[DFT-r2SCAN] Ca2MnNiSi2 (space group P4/nmm): D_calc = 3.55 g cm⁻³, energy relative to competing phases = 13 meV atom⁻¹, E_coh = 4.11 eV atom⁻¹, electronic DOS g(EF) = 0.46 per eV per atom
[DFT-r2SCAN] HfIr (space group I-43m, cubic): D_calc = 17.51 g cm⁻³, energy relative to competing phases = 109 meV atom⁻¹, E_coh = 7.69 eV atom⁻¹, electronic DOS g(EF) = 0.64 per eV per atom
[DFT-PBE] Ca₂CrO₆Sb (space group P2₁/c, monoclinic): D_calc = 4.92 g cm⁻³, energy relative to competing phases = 8 meV atom⁻¹, E_coh = 5.19 eV atom⁻¹
[DFT-r2SCAN] LiCo3Rh4 (space group P4/mmm): D_calc = 9.69 g cm⁻³, energy relative to competing phases = 18 meV atom⁻¹, E_coh = 4.74 eV atom⁻¹, electronic DOS g(EF) = 0.55 per eV per atom
[DFT-r2SCAN] TlAuS2 (space group P21/c): D_calc = 7.51 g cm⁻³, energy relative to competing phases = 19 meV atom⁻¹, E_coh = 3.10 eV atom⁻¹
[DFT-r2SCAN] Au₃RbTl₅ (space group P6/mmm, hexagonal): D_calc = 10.69 g cm⁻³, energy relative to competing phases = 74 meV atom⁻¹, E_coh = 2.45 eV atom⁻¹, electronic DOS g(EF) = 0.31 per eV per atom
[r2SCAN+D4] ClLuO (space group R-3m, rhombohedral): D_calc = 6.83 g cm⁻³, energy relative to competing phases = -98 meV atom⁻¹
[r2SCAN+U] BeMn3O4 (space group P-43m): D_calc = 4.40 g cm⁻³, energy relative to competing phases = 80 meV atom⁻¹